First-principles data

At the GGA-PBEsol level, a neutral Si vacancy in Mg2SnSiN4 (P2221) (32-atom cell, from the pure elements) shows a defect formation energy of 11.73 eV.

At the r²SCAN level, a neutral Au-on-Sb antisite in BaAuSb (P63/mmc) (24-atom cell, from the pure elements) shows a defect formation energy of 1.13 eV.

At the r²SCAN level, a neutral W-on-Ta antisite (next to 8 Ta) in orthorhombic Ta₇W₅ (Cmmm, No. 65) (24-atom simulation cell, W-rich chemical potentials) shows a defect formation energy of -0.33 eV.

According to r2SCAN+rVV10, neutral N at an interstitial site in tetragonal Co₂NiPt (P4/mmm, No. 123) (32-atom simulation cell, with respect to the elemental phases) has a defect formation energy of 0.58 eV.

According to PET-MAD-S 1.6 (machine-learned potential), a neutral vacancy on the Al sublattice in tetragonal AlO₄Pt (I4₁md, No. 109) (24-atom simulation cell, with respect to the elemental phases) has a defect formation energy of 12.50 eV.

According to r²SCAN, a neutral vacancy on the In sublattice in tetragonal Ag₉GaIn₂ (P4/mmm, No. 123) (24-atom simulation cell, with respect to the elemental phases) has a defect formation energy of 0.78 eV.

At the r²SCAN level, a neutral vanadium-on-In antisite in tetragonal InRu₃V₂ (P4/mmm, No. 123) (24-atom simulation cell, with respect to the elemental phases) (remark: doubtful: it includes the strain energy of another functional's geometry) shows a defect formation energy of 0.20 eV.

According to MACE-MPA-0 (machine-learned potential), a neutral Ca-on-Al antisite (12-fold site) in orthorhombic Al₈CaMn₄ (Immm, No. 71) (26-atom simulation cell, with respect to the elemental phases) has a defect formation energy of 2.72 eV.

According to PET-OMat-S (machine-learned potential), neutral H at an interstitial site in monoclinic CoI₃ (C2/m, No. 12) (32-atom simulation cell, I-rich chemical potentials) (remark: doubtful: it includes the strain energy of another functional's geometry) has a defect formation energy of 0.92 eV.

At the r²SCAN level, a neutral Ir-on-Al antisite in trigonal Al₃GeIrSnY₃ (P3, No. 143) (27-atom simulation cell, with respect to the elemental phases) shows a defect formation energy of 0.20 eV.

At the optB88-vdW level, a neutral Ta-on-Hf antisite (site 2 of 3) in triclinic C₇Hf₅Ta₂ (P-1, No. 2) (28-atom simulation cell, with respect to the elemental phases) (remark: doubtful: it includes the strain energy of another functional's geometry) shows a defect formation energy of 0.78 eV.

At the optB86b-vdW level, a neutral Pd-on-Y antisite in cubic BPd₆Y₂ (Fm-3m, No. 225) (36-atom simulation cell, with respect to the elemental phases) (remark: doubtful: it includes the strain energy of another functional's geometry) shows a defect formation energy of 2.33 eV.

At the LDA level, a neutral In vacancy (site 1 of 2) in In2AlP3 (P21) (24-atom cell, from the pure elements) (remark: doubtful: it includes the strain energy of another functional's geometry) shows a defect formation energy of 4.37 eV.

According to GGA-PBEsol, a neutral vacancy on the Rh sublattice in tetragonal Mg₂Rh₂Sr (I4/mmm, No. 139) (25-atom simulation cell, with respect to the elemental phases) has a defect formation energy of 0.45 eV.

At the r²SCAN level, a neutral vacancy on the Rh sublattice in rhombohedral Al₄Pt₃Rh (R3, No. 146) (32-atom simulation cell, with respect to the elemental phases) shows a defect formation energy of 1.70 eV.

At the vdW-DF-C09 level, a neutral vacancy on the Hf sublattice (site 1 of 2) in tetragonal Hf₃Si (I4/mmm, No. 139) (36-atom simulation cell, Hf-rich chemical potentials) (remark: doubtful: it includes the strain energy of another functional's geometry) shows a defect formation energy of 1.84 eV.

According to HSE, a neutral vacancy on the Li sublattice in orthorhombic Cs₂LiO₄P (Cmc2₁, No. 36) (32-atom simulation cell, with respect to the elemental phases) (remark: doubtful: it includes the strain energy of another functional's geometry) has a defect formation energy of 5.35 eV.

At the SevenNet-0 (machine-learned potential) level, a neutral vacancy on the Al sublattice (4-fold site) in tetragonal AgAl₃Ba (I4mm, No. 107) (25-atom simulation cell, with respect to the elemental phases) shows a defect formation energy of 0.86 eV.

According to GGA-PBEsol, a neutral vacancy on the Sn sublattice (site 1 of 3) in monoclinic PbS₂Sn (C2/m, No. 12) (48-atom simulation cell, with respect to the elemental phases) has a defect formation energy of 1.09 eV.

At the vdW-DF2 level, a neutral vacancy on the Ge sublattice (site 6 of 6) in triclinic Ge₃Sn₄ (P1, No. 1) (28-atom simulation cell, Sn-rich chemical potentials) (remark: doubtful: it includes the strain energy of another functional's geometry) shows a defect formation energy of 0.34 eV.

According to LDA, a neutral Ag-on-Y antisite in tetragonal AgCuScY (P4mm, No. 99) (32-atom simulation cell, with respect to the elemental phases) (remark: doubtful: it includes the strain energy of another functional's geometry) has a defect formation energy of 1.00 eV.

According to HSE, a neutral As-on-Ga antisite (site 3 of 6) in rhombohedral AlAs₆Ga₆Sb (R3m, No. 160) (42-atom simulation cell, with respect to the elemental phases) (remark: doubtful: it includes the strain energy of another functional's geometry) has a defect formation energy of 2.51 eV.

At the vdW-DF-cx level, a neutral Se-on-Mo antisite in TiMoSe4 (Cm) (36-atom cell, from the pure elements) (remark: doubtful: it includes the strain energy of another functional's geometry) shows a defect formation energy of 2.99 eV.

According to r²SCAN, a neutral vacancy on the vanadium sublattice in tetragonal AuMoV₂ (P4/mmm, No. 123) (32-atom simulation cell, with respect to the elemental phases) has a defect formation energy of 1.88 eV.